LDA predicts that PbZnSeTe in R3m has an electron effective mass m* of 0.40 mₑ.

PBE+D3(BJ) predicts that Cd2Zn2S3Se in P3m1 (ε_[1-100] = +1.2%, uniaxial) has an electron effective mass m* of 0.14 mₑ.

PBE predicts that Cd2ZnSeTe2 in Imm2 (+2% isotropic strain within the (100) plane) (remark: doubtful: the gap is so narrow that the bands may be inverted) has an electron effective mass m* of 0.04 mₑ.

GLLB-SC gives Sr2ZrTiO6 in Fm-3m (+2% isotropic strain within the (111) plane) an electron effective mass m* of 0.80 mₑ.